DFT results

[DFT (r2SCAN)] Ce3Tl5 in Cmcm, (111) surface, ending in Ce over Ce and 3 Tl: outward relaxation of surface Ce atoms relative to the slab center = -0.13 Å
[DFT (r2SCAN)] Rb2BiMoO4(PO4) in Ibca, orthorhombic, (001) surface plane, terminated by 2 O over Mo, from the bulk band edges: E_vac − E_VBM = 6.37 eV
[DFT (r2SCAN)] NbPt in Pmma, (001) surface, ending in Pt over Nb: surface energy = 2.11 J m⁻²
[hybrid DFT (HSE06)] Al8SbAs7 (110) in F-43m, cubic, terminated by Al4As4 over Al4SbAs3, from the bulk band edges: conduction band minimum below the vacuum level = 3.88 eV
[DFT (r2SCAN)] CuPdP2O7 in C2/c, monoclinic, Cu/Pd site exchange, charge: 0: formation energy of a close antisite pair = 0.24 eV
[DFT (r2SCAN)] TaH (tantalum monohydride) in Cccm, orthorhombic, (110) surface plane, terminated by half a plane of TaH2 over Ta: work function = 4.10 eV
[r2SCAN with HSE06 band edges] LaCuOS in P4/nmm, F on O's site, in the growth that favours it most: formation energy at the VBM for charge state +1 = -0.75 eV, formation energy at the VBM for charge state 0 = 2.13 eV
[hybrid DFT (HSE06)] MnGa2S4 in I-4, (100) surface, ending in half a plane of S over half a plane of S and MnGa2, from the bulk band edges: E_vac − E_VBM = 7.66 eV